1. Sr2PtBi2 [C2/m]: r2SCAN+rVV10 EFG tensor eigenvalue V_zz for Pt 12.0 ×10²¹ V/m², Pt quadrupolar asymmetry parameter η_Q 0.33